Computed values

| compound | space group | case | functional | remark | result | expt. |
|---|---|---|---|---|---|---|
| In$_{5}$P$_{2}$AsSb$_{2}$ | I$\bar{4}$m2 | Pb substituting for In (next to 2 P and 2 Sb), 1 in 25 | DFT-PBEsol | - | calculated gap between filled and empty levels 0.000 eV | - |
| WTiMo2Se7S | P1, triclinic | near configuration | GFN1-xTB (tight binding) | doubtful: it relaxed to a cell whose proportions differ from the given one's by over 8% | density of states within about 0.4 eV of the Fermi level 0.455 states/eV per atom; interaction energy of the pair (negative for attraction) 0.030 eV | - |
| Nb-Rh-Al compound NbRh$_{2}$Al | - | (110)-oriented film, about 8 Å thick, with Ga for the outermost Al | HISS | - | density of states within about 0.2 eV of the Fermi level 0.681 states/eV per atom | - |
| cubic Laves phase YbNi$_{2}$ | - | neutral Yb vacancy, 24-atom cell | HISS | doubtful | density of states within about 0.4 eV of the Fermi level 0.425 states/eV per atom | - |
| Mg-La-Cu compound Mg$_{6}$LaCu$_{2}$ | P4/mmm | Au substituting for Mg (site 2 of 3), 1 in 24 | DFT-r2SCAN | - | density of states within about 0.4 eV of the Fermi level 0.507 states/eV per atom | - |
| stannite CZTSe | - | Mn substituting for Cu, 1 in 8 | DFT (LDA) | doubtful: the moment doesn't fit the electron count, so bands are partly filled on this k-mesh | net spin moment of the cell 4.519 μB; largest spin moment on one atom 4.217 μB | - |
| chalcopyrite CuBS$_{2}$ | - | Zn substituting for B, 1 in 10 | DFT-PBEsol | - | substitution energy 0.0 eV | - |
| Ru-Sn compound RuSn | Pm$\bar{3}$m | (110) face, 4.5 Å film | DFT-PBEsol | - | work function 4.7 eV | - |
| La-Al-Sn compound La$_{4}$AlSn$_{3}$ | Pmm2 | Cd substituting for Al, 1 in 4 | DFT-HSE06 | - | density of states within about 0.4 eV of the Fermi level 0.682 states/eV per atom | - |
| Au2AlGaS4 | I222 | - | PET-OMat-S+D3(BJ) (machine-learned potential) | - | volume 21 Å³ per atom | - |
| Mg-La-Cu compound MgLaCu$_{2}$ | - | (10$\bar{1}$0)-oriented film, about 8 Å thick, with Co for the outermost Cu | HSE03 | - | density of states within about 0.2 eV of the Fermi level 0.540 states/eV per atom; spin polarisation near the Fermi level -9.75 %; largest spin moment on one atom 1.745 μB | - |
| indium gallium selenide (InGaSe$_{3}$) | P2$_{1}$/m | atomically thin sheet, 4 layers | r2SCAN+D3(BJ) | - | mean electron mass 0.29 electron masses | - |
| titanium ruthenium germanide (TiRuGe) | Pnma | neutral Ru vacancy, 24-atom cell, from the pure elements | SOGGA | doubtful: it includes the strain energy of another functional's geometry | defect formation energy 1.8 eV | - |
| cubic barium fluoride | - | (110) face, 4.3 Å film | HISS+SOC | - | electron affinity 0.7 eV | - |
| TiTaCN | R3m | (11-20) surface, 7.7 Å film | DFT-PBEsol | - | work function 3.7 eV | - |
| manganese (Mn) | P6$_{3}$/mmc | (0001) face, 9.9 Å film | DFT-r2SCAN | - | work function 5.2 eV | Mn (I-43m): work function 3.8 eV (photoelectric) |
| lithium magnesium cobalt nitride (Li$_{2}$MgCoN$_{2}$) | R3m | - | SevenNet-l3i5 (machine-learned potential) | not the ground state | shear modulus (Hill average) 61.78 GPa; Young's modulus (Hill average) 152.6 GPa; elastic constant C11 179.3 GPa; elastic constant C12 64.83 GPa; elastic constant C13 61.39 GPa; elastic constant C33 138.1 GPa | - |
| LiYCu2P2 | - | (10-10) film, about 14 Å thick, with Au for the outermost Cu | DFT-PBEsol | - | work function 4.4 eV | - |
| Cr-Cu compound CrCu$_{7}$ | Fm$\bar{3}$m | neutral Cu-on-Cr antisite defect, 32-atom cell | optPBE-vdW | - | density of states within about 0.4 eV of the Fermi level 0.368 states/eV per atom; spin polarisation near the Fermi level -4.98 %; net spin moment of the cell 11.94 μB; largest spin moment on one atom 3.354 μB | - |
| K-Na-Bi compound K$_{3}$Na$_{3}$Bi$_{2}$ | P3m1 | Cs substituting for K (next to 4 Bi, 1 K and 6 Na), 1 in 12 | AM05 | doubtful: it includes the strain energy of another functional's geometry | substitution energy 0.3 eV | - |
| Cd$_{5}$S$_{4}$Se | I$\bar{4}$ | (100) face, 18.6 Å film | HISS+SOC | - | calculated band gap 2.0 eV | - |
| rock-salt TiN | Fm-3m | Pd substituting for Ti, 3.7% Pd | DFT-PBEsol | doubtful: the cells may differ in a second way, such as a distortion that only some of them made, so their differences needn't come from the stated change | density of states within about 0.4 eV of the Fermi level 0.380 states/eV per atom | - |
| Hf-Pd-Sn compound HfPdSn | P6$_{3}$mc | Zr substituting for Hf, 1 in 12 | DFT-r2SCAN | - | density of states within about 0.4 eV of the Fermi level 0.224 states/eV per atom | - |
| Ta-Mo compound TaMo$_{5}$ | P$\bar{3}$m1 | - | DFT (LDA) | - | density of states within about 0.2 eV of the Fermi level 0.543 states/eV per atom | - |
| PtPd2Te6 | P-3m1 | - | DFT-r2SCAN | - | lattice constant a 4.068 Å; lattice constant c 15.84 Å | - |
| Sc-Ta-Fe compound ScTaFe$_{4}$ | F$\bar{4}$3m | neutral Sc vacancy, 24-atom cell, from the pure elements | r2SCAN+rVV10 | - | defect formation energy 3.9 eV | - |
| La$_{3}$B$_{2}$N$_{4}$ | - | (100)-oriented film, about 7 Å thick, with Y for the outermost La | DFT-PBEsol | - | density of states within about 0.2 eV of the Fermi level 0.337 states/eV per atom | - |
| Ti2CoNi2Si4 | P3m1 | (11-20) surface, 7.7 Å film | DFT-PBEsol | - | surface energy 2.2 J/m² | - |
| RhAg8 | I4/mmm | - | DFT-r2SCAN | - | energy of formation 0.1 eV per atom | - |
| Ti-Au-Zn-Ga compound TiAuZnGa | Pmmm | Cu substituting for Zn, 1 in 8 | DFT-r2SCAN | - | lattice constant a 3.886 Å; lattice constant b 3.915 Å; lattice constant c 4.092 Å; mean distance from the doped site to its 12 nearest neighbours 2.781 Å; change in volume per atom -0.420 % | - |
| thallium nitrite (TlNO$_{2}$) | P3$_{1}$21 | (10$\bar{1}$0) face, 15.9 Å film | HSE12s | doubtful: the cells may differ in a second way, such as a distortion that only some of them made, so their differences needn't come from the stated change | calculated band gap 3.5 eV | - |
| mercury zinc sulfide (Hg$_{2}$ZnS$_{3}$) | Cmc2$_{1}$ | (010) face, 10.5 Å film | WC | doubtful: it includes the strain energy of another functional's geometry | surface energy 0.3 J/m² | - |